Computed values

Ba3Ta2VO9 (P-3m1) by r2SCAN+U → bulk elastic modulus 149 GPa
Pt-Cu-Zn compound PtCu7Zn4 (P-1, no. 2) by r²SCAN → Fermi-level DOS including spin-orbit effects 0.31 per eV per atom, E_coh with spin-orbit coupling 3.32 eV/atom
Y4SiAs2Se (I-4m2, no. 119) by r²SCAN → elastic stiffness C11 185 GPa, elastic stiffness C12 24.6 GPa, elastic stiffness C13 25.4 GPa, elastic stiffness C33 184 GPa, elastic stiffness C44 41.8 GPa, elastic stiffness C66 38.0 GPa
strontium palladium tin antimonide (SrPd2SnSb) (P4/nmm, no. 129) by r²SCAN → unscreened intraband plasma energy 5.08 eV, lowest bare plasma energy over all polarisations 4.58 eV, lowest volume plasmon energy Ep 12.58 eV, quasi-static Q_LSPR (−ε1/ε2) at 633 nm 0.99, solar absorptance αs (opaque) 37 %, luminous transmittance T_lum for a 10 nm thin film 52 %
(H3S)(BF4) (P-1, no. 2) by HSE → calculated min. direct gap 9.01 eV, calculated E_gap with SO coupling 8.93 eV
B2 YIn by r²SCAN → unscreened intraband plasma energy 3.77 eV, lowest volume plasmon energy Ep 12.48 eV, quasi-static Q_LSPR (−ε1/ε2) at 633 nm 0.15, solar absorptance αs (opaque) 39 %, luminous transmittance T_lum for a 10 nm thin film 18 %, mean imaginary part of the interband dielectric function from 800 to 2500 nm 30
C9H20Br5N (I-4, no. 82) by r2SCAN+rVV10 → dNN(C–H) 1.09 angstrom, dNN(C–N) 1.52 angstrom, dNN(C–Br) 1.97 angstrom, dNN(H–Br) 2.99 angstrom
Rb2BaInAs2 (Pmc21) by r2SCAN+rVV10 → Ba-5d N(EF) per eV per Ba atom 0.15, In-5s N(EF) per eV per In atom 0.18, In-5p N(EF) per eV per In atom 0.28, As-4s N(EF) per eV per As atom 0.020, As-4p N(EF) per eV per As atom 0.27